At the HSE06 hybrid DFT level, GaAlTeSSe (Pc) (strained +2.25% in shear between [100] and [010]) shows a calculated band gap of 2.7 eV.
According to HSE06+D3(BJ), C7H5Br2NO2 (P-1) (-2% axial strain in the [001] direction) has a calculated band gap of 3.7 eV.